First-principles data

When H_i near the o-HfO2(100)/a-Al2O3 interface (6.3 Å on the HfO2 (orthorhombic) side of interface 2, bonded to 1 oxygen at charge +1 but to 2 hafnium at charge -1) is calculated with TASK (remark: one site in one model; a metastable level in HSE06; the H stays a proton, with its electrons on the stack's own atoms; its depth differs with its charge; the same calculation in HSE06 missed its lab check), the E(+1/0) − Ev, orthorhombic HfO2 is 5.37 eV.
We ran hybrid DFT (HSE06) on an O vacancy near the interface of orthorhombic HfO2(100) on amorphous SiO2 (at a depth of 3.0 Å inside the orthorhombic HfO2, measured from interface 2, with 4 Hf nearest neighbours) (remark: one site in one model; the defect moves or rebonds away from this site; a nearby site is lower; a lower state of another sort isn't counted; this method missed its lab check) and found that its E(+2/0) − Ev, orthorhombic HfO2 is 4.29 eV, its (+2/0) thermodynamic charge transition level referenced to the conduction-band minimum of orthorhombic HfO2, positive downward is 1.74 eV, its trap energy ET − EV for the +2/0 transition, with respect to the a-SiO2 valence band is 4.70 eV and its EC − Et (+2/0, a-SiO2) is 2.77 eV.